DFT-LDA gives 3R graphite (C) (uniaxial [11-20] strain of +2%) a strain energy per atom of 10.56 meV/atom and a uniaxial tensile stress (negative in compression) of 20.25 GPa.
r2SCAN-L gives chalcopyrite-type CuPN2 (biaxially strained by -2.4% in the (110) plane) a strain energy per atom of 15.14 meV/atom and an average in-plane stress (σ_xx + σ_yy)/2 (tensile > 0) of -10.30 GPa.
MACE-MPA-0 (machine-learned potential) predicts that α-Ti (ε = -2.4% along [1-100], all other strain components zero) has a strain energy per atom of 6.071 meV/atom and a uniaxial tensile stress (negative in compression) of -4.699 GPa.
PET-MAD-S 1.6 (machine-learned potential) gives Hf2Ge [No. 140] (uniaxial [110] strain of -0.5%) a strain energy per atom of 0.345 meV/atom and a uniaxial tensile stress (negative in compression) of -1.088 GPa.
Stillinger-Weber (force field) predicts that Hg3CdTe4 [No. 38] ([001], [100] shear strain component = +1.8%) has a strain energy per atom of 0.647 meV/atom and a shear stress τ of 0.344 GPa.
MS-B86bl predicts that Nb2O5 [No. 12] (uniaxial [001] strain of +2%) (remark: doubtful: it relaxed to a cell whose proportions differ from the given one's by over 8%) has a strain energy per atom of 0.047 meV/atom and a uniaxial tensile stress (negative in compression) of 0.275 GPa.
DFT (PBEsol) predicts that PdTlRbF3Br [No. 6] (biaxially strained by -1% in the (001) plane) has a strain energy per atom of 0.619 meV/atom and an average in-plane stress (σ_xx + σ_yy)/2 (tensile > 0) of -0.445 GPa.
PET-OMat-S+D3(BJ) (machine-learned potential) predicts that AgScSe2 [No. 160] (uniaxial [0001] strain of +1.5%) has a strain energy per atom of 1.292 meV/atom and a uniaxial tensile stress (negative in compression) of 1.251 GPa.
DFT (r2SCAN) gives Cs3FrBr4 [No. 65] (biaxially strained by -2.25% in the (010) plane) a strain energy per atom of 5.543 meV/atom and an average in-plane stress (σ_xx + σ_yy)/2 (tensile > 0) of -0.850 GPa.
DFT (PBEsol) gives SrSeO4 [No. 88] ((001) plane strained biaxially by -2.25%, remaining dimensions unchanged) a strain energy per atom of 8.900 meV/atom and an average in-plane stress (σ_xx + σ_yy)/2 (tensile > 0) of -4.891 GPa.
DFT (PBEsol) gives CuAgSb [No. 216] (biaxially strained by -4.5% in the (001) plane) (remark: doubtful) a strain energy per atom of 22.74 meV/atom.
PET-MAD-S 1.6+D3(BJ) (machine-learned potential) predicts that CaRbH2F [No. 123] (ε = +1.6% along [100], all other strain components zero) has a strain energy per atom of 0.911 meV/atom and a uniaxial tensile stress (negative in compression) of 0.994 GPa.
DFT (r2SCAN) predicts that GaInZn4O7 [No. 194] (biaxially strained by -2.4% in the (0001) plane) has a strain energy per atom of 12.63 meV/atom and an average in-plane stress (σ_xx + σ_yy)/2 (tensile > 0) of -7.433 GPa.
PET-OMat-S (machine-learned potential) gives Ga2BP3 [P3m1] (-0.75% biaxial strain in the (0001) plane) a strain energy per atom of 1.208 meV/atom and an average in-plane stress (σ_xx + σ_yy)/2 (tensile > 0) of -1.504 GPa.
rVV10 predicts that GaInS2Se [No. 36] (uniaxial [010] strain of -1.5%) has a strain energy per atom of 0.662 meV/atom and a uniaxial tensile stress (negative in compression) of -0.595 GPa.
GFN1-xTB (tight binding) gives diamond cubic Sn (biaxially strained by +3% in the (001) plane) a strain energy per atom of 11.07 meV/atom and an average in-plane stress (σ_xx + σ_yy)/2 (tensile > 0) of 1.679 GPa.
DFT (r2SCAN) predicts that Si3GeC6 [No. 8] (biaxially strained by +0.75% in the (100) plane) has a strain energy per atom of 1.743 meV/atom and an average in-plane stress (σ_xx + σ_yy)/2 (tensile > 0) of 3.621 GPa.
PET-MAD-S 1.6 (machine-learned potential) gives PtIr5 [No. 65] (biaxially strained by +1% in the (001) plane) a strain energy per atom of 4.317 meV/atom and an average in-plane stress (σ_xx + σ_yy)/2 (tensile > 0) of 4.744 GPa.
PET-OMat-S+D3(BJ) (machine-learned potential) gives Cd2PbRb2Se4 [No. 12] (ε = +3% along [010], all other strain components zero) a strain energy per atom of 4.271 meV/atom and a uniaxial tensile stress (negative in compression) of 1.449 GPa.
PET-OMat-S (machine-learned potential) predicts that AlGa3PSb3 [No. 8] ((010) plane strained biaxially by +2%, remaining dimensions unchanged) has a strain energy per atom of 8.149 meV/atom and an average in-plane stress (σ_xx + σ_yy)/2 (tensile > 0) of 2.267 GPa.
DFT (r2SCAN) gives MgCaS2 [No. 123] (biaxially strained by +3.6% in the (001) plane) a strain energy per atom of 22.93 meV/atom and an average in-plane stress (σ_xx + σ_yy)/2 (tensile > 0) of 4.600 GPa.
AM05 gives LuNaS2 [No. 166] (biaxially strained by +1.5% in the (0001) plane) a strain energy per atom of 3.577 meV/atom and an average in-plane stress (σ_xx + σ_yy)/2 (tensile > 0) of 1.786 GPa.
PET-OMat-S (machine-learned potential) gives PbNa2I4 [No. 65] (biaxially strained by -2.4% in the (001) plane) a strain energy per atom of 2.947 meV/atom and an average in-plane stress (σ_xx + σ_yy)/2 (tensile > 0) of -0.506 GPa.
PET-OMAD-S+D3(BJ) (machine-learned potential) predicts that ZrSSe [No. 11] (biaxially strained by -1.5% in the (100) plane) has a strain energy per atom of 4.333 meV/atom and an average in-plane stress (σ_xx + σ_yy)/2 (tensile > 0) of -2.132 GPa.
DFT (r2SCAN) gives Al2BP3 [No. 156] ((0001) plane strained biaxially by -1.5%, remaining dimensions unchanged) a strain energy per atom of 5.998 meV/atom and an average in-plane stress (σ_xx + σ_yy)/2 (tensile > 0) of -3.685 GPa.
PET-MAD-S 1.6 (machine-learned potential) gives cubic Ca2Si (uniaxial [001] strain of +1.5%) a strain energy per atom of 1.844 meV/atom and a uniaxial tensile stress (negative in compression) of 1.298 GPa.
PET-OMat-S (machine-learned potential) predicts that AcCsSeTe [No. 160] (uniaxial [0001] strain of -1.6%) has a strain energy per atom of 1.040 meV/atom and a uniaxial tensile stress (negative in compression) of -0.491 GPa.
DFT (PBEsol) gives TlAsF6 [No. 148] (biaxially strained by +1.5% in the (11-20) plane) a strain energy per atom of 0.611 meV/atom and an average in-plane stress (σ_xx + σ_yy)/2 (tensile > 0) of 0.391 GPa.
DFT (PBEsol) gives CaV2O6 [C2/m] (-3% biaxial strain in the (001) plane) a strain energy per atom of 6.207 meV/atom and an average in-plane stress (σ_xx + σ_yy)/2 (tensile > 0) of -2.223 GPa.
PET-MAD-S 1.6 (machine-learned potential) predicts that WBa2O5 [No. 62] (ε = +3% along [001], all other strain components zero) has a strain energy per atom of 6.049 meV/atom and a uniaxial tensile stress (negative in compression) of 4.028 GPa.
DFT (PBEsol) gives HgCs2ClBr3 [No. 71] (biaxially strained by +0.5% in the (100) plane) a strain energy per atom of 0.189 meV/atom and an average in-plane stress (σ_xx + σ_yy)/2 (tensile > 0) of 0.160 GPa.
HSEsol predicts that Al2In3P2Sb3 [No. 160] (uniaxial [1-100] strain of -1.5%) has a strain energy per atom of 1.652 meV/atom and a uniaxial tensile stress (negative in compression) of -1.200 GPa.